Calculated properties

diffusion of the interstitial N along the coincidence interface of Al3Sc(111) with Si-terminated 3C-SiC(111) (matched at 4:13 surface cells, rotated by 13.9°, SiC strained by 4.1% and 4.1%) was studied in DFT (PBEsol) (remark: the same calculation in r2SCAN missed its lab check; an idealized interface), where its segregation energy from the same defect in bulk Al3Sc (negative if bound) equals -1.45 eV.
Within RPBE, diffusion of the pair of substitutional Ru and a vacancy on Al sites along the coincidence interface of Al3Sc(111) with O-terminated α-quartz SiO2(0001) (matched at 3:4 surface cells, rotated by 30°, SiO2 strained by 1.7% and 1.7%) (remark: the same calculation in r2SCAN missed its lab check; an idealized interface; a lower structure may exist) is found to have a segregation energy from the same defect in bulk Al3Sc (negative if bound) of -2.29 eV.